- Pd6AlSe2 (I4mm): r2SCAN meta-GGA nearest neighbours (Pd–Se) 2.42 Å, nearest neighbours (Pd–Al) 2.70 Å, nearest neighbours (Pd–Pd) 2.72 Å
- InCmCl6 (C2): r2SCAN+rVV10 formation energy -1.98 eV/atom
- Ti4Sn2CO (P-3m1): r2SCAN meta-GGA reflectance (450 nm) 48 %, reflectance (550 nm) 50 %, reflectance (633 nm) 52 %, reflectance (650 nm) 54 %
- KNi(SO4)2 (P-3): r2SCAN+U energy above hull 54 meV/atom, density 3.09 g/cm³